Within LAK on r2SCAN geometries, an O atom (bonded to 3 In and 1 Zn; 3.65 Å from the defect) at an O vacancy holding two H (charge +2; as one H on metal and a hydroxyl; the missing O was bonded to 1 In and 2 Zn; nearest metals Zn at 1.7 Å, In at 2.1 Å, Zn at 2.5 Å, In at 3.4 Å and In at 3.5 Å) in amorphous indium-zinc oxide (2:1 In:Zn) (remark: such values missed their lab check; a learned potential made the glass) is found to have a ¹⁷O quadrupole coupling constant (C_Q) of 0.96 MHz.
A fluorine–aluminum defect pair (F(O)–Al(Si)) in α-quartz SiO2 [P3221] (most favourable atomic arrangement for each defect charge) was studied in DFT (r2SCAN) (remark: the pair may not be bound; its two charges lie on unlike sites or axes; not checked against measurements), where its (-2/0) defect level above the top of the valence band equals 5.84 eV, its pressure coefficient of the (0/-2) transition level relative to the valence band maximum equals 7 meV/GPa and its pressure coefficient of the depth of the (0/-2) charge transition level below the conduction band edge equals 86 meV/GPa.
Within DFT (r2SCAN), an O atom (bonded to 2 In, 1 Ga and 1 Zn; 3.99 Å from the defect) at interstitial H (charge -1; as a hydroxyl; nearest metals Zn at 2.5 Å, In at 2.5 Å, In at 2.7 Å, In at 2.8 Å and In at 3.0 Å) in amorphous In-Ga-Zn oxide (In:Ga:Zn = 4:1:1) (remark: such values missed their lab check; a learned potential made the glass; metals trap two of the electrons, and in HSE06 such forms are almost never as stable as charge +1; includes a lasting rearrangement of the glass) is found to have a ¹⁷O quadrupole coupling constant (C_Q) of -2.35 MHz and an electric-field-gradient (EFG) asymmetry η of 0.34.
wurtzite AlN doped with 8.33% Y on the cation sites ((0001) film, equibiaxial strain -2%, one SQS realization (Al44Y4N48), lowest unconstrained path found for polarization switching in 48 f.u.) was studied in DFT (PBEsol) (remark: not checked against measurements), where its ΔEsw (switching barrier) equals 73.8 meV per formula unit.
A Ga atom (bonded to 3 O at 1.81 to 1.84 Å and 1 N at 1.91 Å; bonded to the added N; 4.9 Å into the amorphous InGaZn4O7 from the interface) at N on O's site with added H (charge 0; 6.8 Å into the amorphous InGaZn4O7 from the interface) in a stack of amorphous HfO2 on amorphous InGaZn4O7 was studied in PBEsol ΔSCF on HSE06 geometries (remark: atoms' shifts narrowly missed their lab check; one small model of the interface), where its Ga 2p chemical shift from the average binding energy in the bulk-like region of the amorphous InGaZn4O7 in the absence of the defect equals -0.51 eV, its initial-state contribution to the Ga 2p core-level shift relative to the mean line position inside defect-free amorphous InGaZn4O7 equals -0.33 eV and its Ga 2p final-state shift, referenced to the mean peak position in the interior of the pristine amorphous InGaZn4O7 equals -0.18 eV.
Be-doped antipolar orthorhombic Pbca HfO2 with 3.12% Be on the cation sites and 1.56% charge-compensating O vacancies on the O sites (in-plane cell vectors of the polar phase's (111) plane scaled by -2% biaxial strain, own orientation of lowest energy, one special quasi-random Hf31BeO63 cell) was studied in HSE06 on r2SCAN+rVV10 geometries (remark: not checked against measurements), where its calculated band gap (counting any defect levels) equals 5.23 eV.
O(i) migration in Ti3SiC2 [P63/mmc] (resting configuration: O substituting for C, displaced C atom pushed off its site, minimum-diffusivity direction [001]) was studied in PBEsol + harmonic transition-state theory on rescaled r2SCAN geometries and vibrations (remark: not checked against measurements; the lowest interstitial has a host atom off its site, which may take a high barrier to reach; most of the impurity would be trapped at vacancies, so a measured diffusivity would be lower; reaching this path from the most stable site may cost more), where its log10 of the diffusion coefficient in m²/s at 100 °C equals -74.0, its log10 of the diffusion coefficient in m²/s at 400 °C equals -43.5, its log10 of the diffusion coefficient in m²/s at 800 °C equals -29.5, its apparent activation energy of the diffusion coefficient at 400 °C equals 5.03 eV and its common logarithm of the diffusion frequency factor D₀ in m²/s at 400 °C equals -5.9.
Co substitution for Ti at the (101) TB of C54 TiSi2 (areal solute density 1/0.80 nm⁻², indices referred to a cell with a < b < c) was studied in RPBE (remark: not checked against measurements), where its solute-induced change in the work of separation per solute atom in the Rice-Wang model, lowest-energy site on either fracture surface (negative = embrittling) equals -1.38 eV.
B trapped at a vacancy of Zr in ZrN [Fm-3m] (B adjacent to 3 N) was studied in RPBE on rescaled r2SCAN geometries (remark: not checked against measurements), where its interstitial B–vacancy binding energy without zero-point correction (positive = attractive) equals 1.37 eV and its B–vacancy binding energy (relative to interstitial B, positive for attraction, with r2SCAN ZPE correction) equals 1.37 eV.
Within r2SCAN+rVV10 on rev-vdW-DF2 geometries, an ordered monolayer of the alcohol C8H18O (R-OH → RO* + ½ H2, R = octyl) on pristine (111) facet of Al (molecular coverage 4.15 nm⁻², 2 per periodic cell) (remark: this kind of calculation missed its lab check; such changes were mostly too negative; a thicker slab binds a little more weakly) is found to have an overlayer-induced change in work function ΔW of -1.59 eV.
Si-Si bond cleavage in Si(SiH3)F2-SiH3 (a cluster model of silicon) by OH⁻ in aqueous solution (no explicit water beyond the model, etchant concentration 1 mol·L⁻¹, associative mechanism) was studied in r2SCAN-D4/SMD//B3LYP-D4 (remark: this method missed its lab check; with so few waters the separated reactants lie too high, so the etchant seems too reactive), where its free energy of the pre-reaction complex with respect to the isolated reactants at 25 °C equals 14.9 kJ/mol, its ΔG(INT1, adduct) at 25 °C relative to separated reactants equals -112.5 kJ/mol, its relative Gibbs energy of TS2 (Si-Si cleavage, 25 °C, separated reactants = 0) equals -77.5 kJ/mol, its free energy of intermediate 2, with the bond cleaved and a new group on the centre, relative to the isolated reactants at 25 °C equals -95.4 kJ/mol and its product-complex free energy at 25 °C, referenced to the free reactants equals -185.7 kJ/mol.
A Si dangling bond (backed by three Si, a centre of the Pb family) near the interface of SiO2 layer on Si(001) (0.9 Å into the Si from interface 1, total charge 0, reaction: Si-H + H2O → Si-OH + H2) was studied in r2SCAN + transition-state theory with a kT/h prefactor (remark: one path at one site in one model; not checked against measurements), where its log10(k_reverse [s⁻¹]) at 125 °C, incl. ZPE equals -12.5 and its log10(k_reverse [s⁻¹]) at 400 °C, incl. ZPE equals -1.9.
Within r2SCAN on HSE06 geometries, a vacancy–aluminum defect pair (V(O)–Al(Ge)) in tetragonal GeO2 (charge 0, spin 1/2, about C2v symmetry, nucleus: Ge with 6 O at 1.87 to 1.91 Å, 3.42 Å from the atom with the most spin, mean of 4 alike) (remark: this charge is never the stable one; the isotropic part lacks core polarization) is found to have an a_iso(⁷³Ge) of -14.2 MHz and an anisotropic ⁷³Ge hyperfine coupling constant b (A∥ = a + 2b) of -0.29 MHz.
Within PBEsol on HSE06 geometries, Cd on Al's site in wurtzite AlN [P63mc] (charge 0, spin 1/2, about C3v symmetry, nucleus: Al with 4 N at 1.87 to 1.90 Å, 1.9 Å from the atom with the most spin, mean of 3 alike) (remark: the isotropic part lacks core polarization) is found to have an isotropic component of the aluminum-27 hyperfine interaction of -14.5 MHz and a ²⁷Al anisotropic hyperfine constant b (A∥ = a + 2b) of 0.44 MHz.
Within LAK with a full core hole on r2SCAN geometries, an O atom (neighbours Ga at 1.86 Å (which has 4 O), Ga at 1.90 Å (5 O), Ga at 2.04 Å (5 O); 3.81 Å from the defect) at an O vacancy (charge 0; the missing O was bonded to 3 Ga; nearest metals Ga at 1.4 Å, Ga at 1.6 Å, Ga at 2.3 Å, Zn at 3.2 Å and Ga at 3.3 Å) in amorphous Ga-Zn oxide (Ga:Zn = 2:1) (1 eV broadening, energy scale calibrated to ZnO's measured peak) (remark: not checked against measurements; a learned potential made the glass) is found to have an O K-edge absorption intensity at the top of peak 1 of 3 (as a cross section) of 1.10 Mb, an O K-edge XAS intensity at the top of peak 2 of 3 (as a cross section) of 0.68 Mb and an O K-edge NEXAFS cross section at the 3rd of 3 maxima of 0.36 Mb.
The reaction Pb* + CO(g) → Pb(CO)* at a top Pb atom (originally bonded to 7 F) on β-PbF2(111) (1.35 nm² cell) was studied in r2SCAN+rVV10 (remark: not checked against measurements; a state may be metastable), where its reaction energy of the ligand's uptake equals 1.07 eV.
Interstitial C at the 1/2⟨110⟩ 60° dislocation in Pt [Fm-3m] (dislocation with b = 1/2⟨110⟩ lying along ⟨110⟩ in the (111) slip plane, defect–image distance 8.3 Å along the line) was studied in DFT (PBEsol), where its dNN(C) in the bulk equals 1.90 Å and its net charge on the carbon atom from Löwdin population analysis, in the bulk equals -0.58 e.
Within rev-vdW-DF2, the reaction Mo(N(CH3)2)4* → Mo(CH3NCH2)(N(CH3)2)3* + H* on Si-terminated tetragonal MoSi2(112) precovered with 19.4 Mo per nm² (cell cross-section 1.65 nm^2) (remark: this method missed its lab check on clean surfaces' barriers) is found to have an activation barrier relative to the adsorbed reactant of 0.27 eV and an ETS − E(gas-phase reactant) of -4.86 eV.
gaseous AsH2(vinyl) (name: vinylarsine) was studied in G0W0@ωB97X-D3(BJ)//ωB97X-D3(BJ), where its binding energy of occupied level 7, counted from the highest, with levels of like energy grouped equals 18.5 eV.
Interstitial O at the prismatic ⟨a⟩ edge dislocation in Zr [P63/mmc] (1/3⟨11-20⟩(1-100) slip system, line direction ξ = [0001], 1 defect per 10.2 Å of line length) was studied in RPBE on PBEsol geometries (remark: the same calculation in r2SCAN missed its lab check in other metals), where its dislocation binding energy Eb (Eb > 0 means attraction) equals 0.08 eV.
A Ga atom (bonded to 4 O; 3.48 Å from the defect) at an O vacancy holding two H (charge +2; as one H on metal and a hydroxyl; the missing O was bonded to 3 Ga; nearest metals Ga at 1.7 Å, Ga at 2.1 Å, Ga at 2.9 Å, Ga at 3.3 Å and Ga at 3.4 Å) in amorphous-phase Ga2O3 was studied in DFT (r2SCAN) (remark: such values missed their lab check; a learned potential made the glass), where its C_Q (e²qQ/h) of ⁷¹Ga equals 26.0 MHz and its electric-field-gradient (EFG) asymmetry η equals 0.21.
Within r2SCAN+rVV10, the etch step (*N)SiF3 + HF(g) → *NH + SiF4(g) (HF breaking the last Si-N back bond; once the site has reacted with 2 HF; the site also has a dative bond to *NH2) on β-Si3N4(10-10) with 4.5 NH2 and 4.5 NH per nm² (1.32 nm² cell) (remark: this method missed its lab check on barriers) is found to have an energy barrier from the adsorbed reactants to the transition state of 1.10 eV, a TS energy relative to isolated reactants of 0.27 eV and an Ea,rev (from adsorbed products) of 1.73 eV.
Ga on Ta's site in amorphous Ta50N32O18 (mean over sites) was studied in DFT (r2SCAN) (remark: not checked against measurements; a learned potential made the glass), where its site-substitution energy against elemental bulk Ga and Ta equals 1.17 eV.
Within HSE06 on r2SCAN geometries, the 48 Zn atoms in amorphous indium-zinc oxide (1:2 In:Zn) (quenched sample no. 7, free of defects) (remark: such values missed their lab check; a learned potential made the glass) is found to have an average absolute nuclear quadrupole coupling constant C_Q of ⁶⁷Zn across all sites of 21.7 MHz, a ⁶⁷Zn QCC C_Q (mean magnitude over the 36 atoms with oxygen coordination number 4) of 21.1 MHz and a ⁶⁷Zn QCC C_Q (mean magnitude over the 10 atoms with oxygen coordination number 5) of 17.6 MHz.
Within r2SCAN with a full core hole, an O atom (neighbours Ga at 1.80 Å (which has 4 O), Ga at 1.81 Å (4 O); 3.35 Å from the defect) at an O vacancy (charge 0; the missing O was bonded to 3 Ga; nearest metals Ga at 1.5 Å, Ga at 1.7 Å, Ga at 2.4 Å, Ga at 3.1 Å and Ga at 3.4 Å) in amorphous Ga-Zn oxide (Ga:Zn = 5:1) (1 eV broadening, energy scale calibrated to ZnO's measured peak) (remark: not checked against measurements; a learned potential made the glass) is found to have an O K-edge absorption intensity at the top of peak 1 of 4 (as a cross section) of 0.87 Mb, an O K-edge XAS intensity at the top of peak 2 of 4 (as a cross section) of 1.05 Mb, an O K-edge NEXAFS cross section at the 3rd of 4 maxima of 0.81 Mb and an absolute height of the 4th of 4 oxygen K-edge XAS peaks of 0.33 Mb.
Within CCSD(T)//ωB97X-D3(BJ), the gas-phase ion-pair channel Zr(isopropyl)Cl3 + e⁻ → ZrCl3⁻ + isopropyl cation + e⁻ (remark: not checked against measurements; a ground state's spin is unsure) is found to have a thermochemical threshold at 0 K of 8.71 eV.
Within DD-PBE0 on r2SCAN geometries, a single interstitial W atom in a-Zr2Al2O7 (mean over the most stable site of each cell) (remark: not checked against measurements; a learned potential made the glass) is found to have a (+5/+6) defect level above the top of the valence band of 2.58 eV, a (+4/+5) defect level above the top of the valence band of 3.37 eV, a (+2/+4) defect level above the top of the valence band of 3.84 eV and a (+1/+2) defect level above the top of the valence band of 4.28 eV.
Within rev-vdW-DF2, atomically adsorbed molybdenum on F-covered Mo3Si(110) (Si-terminated, initial F coverage 5.9 per nm²) (cell cross-section 1.35 nm^2) (remark: this method missed its lab check on clean surfaces) is found to have a formation energy, Mo(s) reference of 1.33 eV and a change in adsorption energy relative to the clean surface (positive = weaker binding) of 0.14 eV.
The etch step (*GeH)(*Si)2Si(OH) + HF(g) + HF(g) → (*GeH)(*Si)SiF(OH) + *SiH + HF(g) (HF breaking the Si-Si back bond, with a second HF as the proton's relay) on slab of Si0.5Ge0.5(100) with OH and H bonded to the Si and Ge atoms of each dimer, respectively, on alternating sides of the row (initial d(Si–O) = 1.66 Å, d(Si–Si) = 2.35 and 2.36 Å, d(Si–Ge) = 2.47 Å at the reacting Si, 2.35 Å bond cleaved, 1.22 nm² supercell) was studied in rev-vdW-DF2//r2SCAN+rVV10 (remark: not checked against measurements; one random arrangement of the alloy), where its simultaneous adsorption energy of both reactant molecules (below zero when bound) equals -1.36 eV, its relative energy of the separated products (separated reactants = 0) equals -0.50 eV, its ΔE_rxn (separated reactants → separated products, best site found) equals -0.93 eV and its reaction energy ΔEr (free reactants to adsorbed products, desorption excluded) equals -0.99 eV.
The reaction Sn-O + HCl → Sn-Cl + H-O of one molecule with one Sn-O bond in vitreous SnO2 (in the absence of the molecule, at one typical unreacted 2.07 Å bond, where the Sn to be attacked has 5 O ligands and the leaving O binds 3 Sn at 113° and 128° to that bond) was studied in r2SCAN+rVV10 (remark: a learned potential made the glass), where its q_Bader(attacked Sn) equals 2.54 e and its QTAIM charge of the leaving O atom equals -1.28 e.
Within r2SCAN+rVV10, a free-standing (101)-oriented film of polar orthorhombic HfO2 (Pmn21, 6 cation layers thick) (orientation indexed to a 3.4 × 5.1 × 3.8 Å cell, 1 H2O taken up at each surface in every 26 Å² lateral cell, face naming from the as-cut polarization) (remark: not checked against measurements; the film left that phase as it relaxed, and what it became depends on the search) is found to have an average bond length of 2-fold coordinated O at the positive polar surface of 1.98 Å, an average q_Bader of O bound to 2 cations (P+ face) of -1.26 e, an average bond length of 3-fold coordinated O at the positive polar surface of 2.11 Å, an average q_Bader of O bound to 3 cations (P+ face) of -1.33 e, a mean distance from OH to its 2 neighboring cations at the surface with positive polarization charge of 2.15 Å and a mean atoms-in-molecules (AIM) charge of OH shared by 2 cations on the positively poled face of -0.67 e.
Within rev-vdW-DF2, the surface reaction SiCHCH2* → CH2CH* + Si* over η2-CuAl(001) (Al/Cu termination, b < c < a setting) (remark: this method missed its lab check) is found to have an activation barrier relative to the adsorbed reactant of 0.54 eV.